DFT results

Q: What does PBEsol give for Ba$_4$SbCl$_5$ (Immm, #71) (remark: doubtful)?
A: The conduction-band effective mass is 0.43 m0.

Task: estimate the r2SCAN result for ordered Zn$_{0.25}$Cd$_{0.75}$AsP (P1, #1).
Answer: conduction-band effective mass 0.26 m0

Q: What does vdW-DF3-opt2 give for Mg$_4$CdZnO$_6$ (P$\bar{3}$m1, #164)?
A: The conduction-band effective mass is 0.37 m0.

Task: estimate the SOGGA11 result for In$_3$Al$_4$P$_7$ (R3m, #160).
Answer: conduction-band effective mass 0.31 m0

Task: estimate the r2SCAN result for Ba4SSe3 (Cmmm) (remark: doubtful).
Answer: conduction-band effective mass 0.43 m0

Task: estimate the r2SCAN+rVV10 result for ordered Sr$_{0.5}$Ca$_{0.5}$WO$_4$ (I$\bar{4}$, #82) (remark: doubtful).
Answer: conduction-band effective mass 3.48 m0

Task: estimate the PBEsol result for RbCsAuBi (Ama2, #40).
Answer: conduction-band effective mass 0.21 m0

Task: estimate the PBEsol+D3 result for ordered Pb$_2$Hg$_{0.5}$Zn$_{0.5}$Te$_3$ (P3m1, #156).
Answer: conduction-band effective mass 0.12 m0

Task: estimate the PBEsol result for AgCuMgSiTe$_4$ (I$\bar{4}$, #82).
Answer: conduction-band effective mass 0.09 m0

Task: estimate the revTPSS result for ZrRuTe (F-43m).
Answer: conduction-band effective mass 0.56 m0

Task: estimate the SCAN result for Na3TaSe4 (I-42m).
Answer: conduction-band effective mass 1.06 m0

Task: estimate the PBEsol result for ordered In$_{0.8}$Al$_{0.2}$As$_{0.4}$P$_{0.6}$ (Imm2, #44).
Answer: conduction-band effective mass 0.05 m0

Task: estimate the HSE06 result for Ba4Bi3SbO10 (P1).
Answer: conduction-band effective mass 0.80 m0

Q: What does r2SCAN+D3(BJ)-ATM give for ordered Mg$_{0.4}$Hg$_{0.4}$Zn$_{0.2}$S (Cm, #8)?
A: The conduction-band effective mass is 0.20 m0.

Task: estimate the PBEsol result for KCaI$_2$Br (P1, #1).
Answer: conduction-band effective mass 0.33 m0

Task: estimate the OFR2 result for Sr6HfO8 (Fm-3m).
Answer: conduction-band effective mass 0.48 m0

Task: estimate the MS1 result for BiPTe$_2$S (P2/m, #10) (remark: doubtful: the gap is so narrow that the bands may be inverted).
Answer: conduction-band effective mass 0.10 m0

Task: estimate the r2SCAN+rVV10 result for ZnGeSe2 (R3m) (remark: doubtful).
Answer: conduction-band effective mass 0.28 m0

Task: estimate the MS-B86bl result for ordered Ga$_{0.25}$Al$_{0.75}$P$_{0.5}$Sb$_{0.5}$ (P$\bar{4}$m2, #115).
Answer: conduction-band effective mass 0.41 m0

Task: estimate the TASK result for Ge$_2$MgSe$_2$Te (Immm, #71).
Answer: conduction-band effective mass 0.15 m0

Q: What does AM05 give for Ag$_2$CdSnBr$_6$ (R3, #146) (remark: doubtful)?
A: The conduction-band effective mass is 1.08 m0.

Q: What does rev-vdW-DF2 give for ScCu$_2$YO$_4$ (P$\bar{3}$m1, #164)?
A: The conduction-band effective mass is 1.00 m0.

Task: estimate the r2SCAN result for CdLa$_2$PbO$_6$ (R3, #146).
Answer: conduction-band effective mass 0.58 m0

Task: estimate the HSE12 result for Cs$_2$CdGeCl$_6$ (Fm$\bar{3}$m, #225).
Answer: conduction-band effective mass 0.32 m0

Q: What does HISS give for Al7P5Sb2 (R3m)?
A: The conduction-band effective mass is 0.32 m0.

Task: estimate the LDA result for ordered K$_{0.5}$Na$_{0.5}$CaIBr$_2$ (Amm2, #38).
Answer: conduction-band effective mass 0.32 m0

Q: What does mBJ give for ordered Mg$_{0.5}$Zn$_{0.5}$Se (R3m, #160)?
A: The conduction-band effective mass is 0.22 m0.

Task: estimate the SCAN+rVV10 result for BeCd$_2$O$_3$ (Imm2, #44).
Answer: conduction-band effective mass 0.20 m0

Q: What does HSE06 give for ordered AuAl$_{0.5}$Ga$_{0.5}$S$_2$ (I$\bar{4}$, #82)?
A: The conduction-band effective mass is 0.17 m0.

Q: What does r2SCAN give for CaAg2SiS4 (I222)?
A: The conduction-band effective mass is 0.29 m0.

Task: estimate the LDA result for At2Cl (C2).
Answer: conduction-band effective mass 0.56 m0

Q: What does LDA give for K$_2$SnZn$_2$Te$_4$ (C2/m, #12) (remark: doubtful)?
A: The conduction-band effective mass is 0.44 m0.